HfZrCN (R3m, No. 160), (11-20)-oriented surface, 9.8 Å thick film | r2SCAN | electronic density of states near the Fermi level (within about 0.2 eV): 0.360 states/eV per atom
PdNiSi2 (P21/m, No. 11), (0 1 0)-oriented surface, 10.1 Å thick film | PBE | electronic density of states near the Fermi level (within about 0.2 eV): 0.362 states/eV per atom
IrO2 (P42/mnm), (001) surface, 4.7 Å film | LDA | electronic density of states near the Fermi level (within about 0.2 eV): 1.012 states/eV per atom
ordered NiGe0.5Si0.5 (P21, No. 4), (1 0 0)-oriented surface, 9.2 Å thick film | PBEsol | electronic density of states near the Fermi level (within about 0.2 eV): 0.374 states/eV per atom